Simulation summary

FeMnSi (P-62m, no. 189), Al substitutional on Fe, x_Al = 11.1%
functional: r2SCAN
density of states within about 0.4 eV of the Fermi energy: 0.416 states/eV per atom
degree of spin polarisation around E_F: -47.26 %
total magnetization of the cell: 41.4 μB
maximum local spin moment: 3.240 μB

Hf2ZrS4Te2 (P3m1), neutral Zr vacancy, 36-atom cell
functional: HISS
density of states within about 0.4 eV of the Fermi energy: 0.092 states/eV per atom

Si6TiV2 (C222, no. 21), neutral vanadium-site vacancy, 36-atom supercell
functional: PBEsol
density of states within about 0.4 eV of the Fermi energy: 0.390 states/eV per atom

A15 AlV3
functional: WC
density of states within about 0.4 eV of the Fermi energy: 1.498 states/eV per atom
degree of spin polarisation around E_F: -1.23 %
maximum local spin moment: 0.051 μB

AgAl3CuPt (Pmm2, no. 25)
functional: HISS
density of states within about 0.4 eV of the Fermi energy: 0.338 states/eV per atom

Co3Ni3Pt (P63/m, no. 176)
functional: PBEsol
density of states within about 0.4 eV of the Fermi energy: 1.135 states/eV per atom
degree of spin polarisation around E_F: -67.19 %
isotropic shear modulus μ (Hill approximation): 96.92 GPa
modulus of elasticity (Hill average): 256.1 GPa
c11: 387.6 GPa
c12: 181.4 GPa

Ag5Au5Ba2 (Pmmm, no. 47), Ca substitutional on Ba (next to 12 Ag and 6 Au), 1 in every 4 substituted
functional: HSE06
density of states within about 0.4 eV of the Fermi energy: 0.324 states/eV per atom

Ba2Ga4In3Sn (C222, no. 21), Li substitutional on Ga (site 2 of 3), 1 in every 12 substituted
functional: PBEsol
density of states within about 0.4 eV of the Fermi energy: 0.325 states/eV per atom

Au8Ca2Sn (P-1, no. 2)
functional: PBEsol
density of states within about 0.4 eV of the Fermi energy: 0.344 states/eV per atom

beta-Mn-type Al2CMo3, Ag substitutional on Mo, 1 in every 12 substituted
functional: OFR2
density of states within about 0.4 eV of the Fermi energy: 0.599 states/eV per atom

NbWCo4 (P-3m1), Zr substituting for Nb, 1 in 6
functional: PBEsol
density of states within about 0.4 eV of the Fermi energy: 1.494 states/eV per atom

Ge3LaRu (I4mm, no. 107), neutral Ge-site vacancy (5-fold site), 25-atom supercell
functional: HSE06
density of states within about 0.4 eV of the Fermi energy: 0.369 states/eV per atom

N8Sc5Zr3 (R-3m, no. 166)
functional: PBEsol
density of states within about 0.4 eV of the Fermi energy: 0.199 states/eV per atom

SiSn2Ti3Zr3 (P-62m, no. 189), Mn substitutional on Zr, 1 in every 9 substituted
functional: r2SCAN
density of states within about 0.4 eV of the Fermi energy: 0.565 states/eV per atom
degree of spin polarisation around E_F: 6.74 %
total magnetization of the cell: 2.551 μB
maximum local spin moment: 3.973 μB

NiSi3Y2 (P6/mmm, no. 191)
functional: r2SCAN
density of states within about 0.4 eV of the Fermi energy: 0.355 states/eV per atom

MgTaTi (P4/nmm, no. 129), Mo substitutional on Ta, 1 in every 8 substituted
functional: HSE12
density of states within about 0.4 eV of the Fermi energy: 0.538 states/eV per atom

NbCoP (P31m), neutral P vacancy (9-fold site), 27-atom cell
functional: HSE06
density of states within about 0.4 eV of the Fermi energy: 0.360 states/eV per atom

Pd5Sc4Y (P4/mmm, no. 123)
functional: r2SCAN
density of states within about 0.4 eV of the Fermi energy: 0.614 states/eV per atom

Co3IrMoNi3 (P-4m2, no. 115), neutral antisite Ir on the Ni sublattice (next to 4 Co, 4 Ir and 4 Ni), 32-atom supercell
functional: r2SCAN
density of states within about 0.4 eV of the Fermi energy: 0.960 states/eV per atom
degree of spin polarisation around E_F: -7.97 %
total magnetization of the cell: 26.58 μB
maximum local spin moment: 1.823 μB

CoMg (Fd-3m, no. 227), neutral Co-site vacancy (site 1 of 2), 24-atom supercell
functional: r2SCAN
density of states within about 0.4 eV of the Fermi energy: 0.612 states/eV per atom
degree of spin polarisation around E_F: -44.82 %
total magnetization of the cell: 18.15 μB
maximum local spin moment: 1.944 μB

Sb2SiY4 (I-42d, no. 122)
functional: r2SCAN
density of states within about 0.4 eV of the Fermi energy: 0.770 states/eV per atom

AuBa3Ca (R-3m, no. 166), Hf substitutional on Ca, 1 in every 7 substituted
functional: r2SCAN+SOC
density of states within about 0.4 eV of the Fermi energy: 1.351 states/eV per atom

GaHf6Sb2 (P-62m, no. 189)
functional: optB86b-vdW
density of states within about 0.4 eV of the Fermi energy: 0.399 states/eV per atom

AlAu5Mg (P4/mmm, no. 123)
functional: OFR2
density of states within about 0.4 eV of the Fermi energy: 0.284 states/eV per atom

C3Nb2Zr2 (R-3m, no. 166), neutral antisite Nb on the Zr sublattice, 28-atom supercell
functional: r2SCAN
density of states within about 0.4 eV of the Fermi energy: 0.494 states/eV per atom

PtRh4Ru5 (Pm, no. 6), neutral antisite Ru on the Rh sublattice (next to 2 Pt, 4 Rh and 6 Ru), 40-atom supercell
functional: HSE03
density of states within about 0.4 eV of the Fermi energy: 0.954 states/eV per atom

AlAu2Ca (Pnma, no. 62), In substitutional on Al, 1 in every 8 substituted
functional: r2SCAN+SOC
density of states within about 0.4 eV of the Fermi energy: 0.326 states/eV per atom

Al6Ga2Sr (P4/mmm, no. 123), neutral Ga-site vacancy, 36-atom supercell
functional: PBEsol
remark: doubtful
density of states within about 0.4 eV of the Fermi energy: 0.398 states/eV per atom

ordered HfS0.5Te1.5 (C2/m, no. 12)
functional: BEEF-vdW
density of states within about 0.4 eV of the Fermi energy: 0.214 states/eV per atom

Al7Co3MoTa (P1, no. 1), Pb substitutional on Al (next to 10 Al, 1 Mo and 1 Ta), 1 in every 21 substituted
functional: HSE06
density of states within about 0.4 eV of the Fermi energy: 0.415 states/eV per atom

Ag3In7Sn2 (P3m1), neutral H interstitial, 36-atom cell
functional: r2SCAN
density of states within about 0.4 eV of the Fermi energy: 0.365 states/eV per atom

Ta4Cr7Mo (Cmm2), close pair
functional: MS2
density of states within about 0.4 eV of the Fermi energy: 0.957 states/eV per atom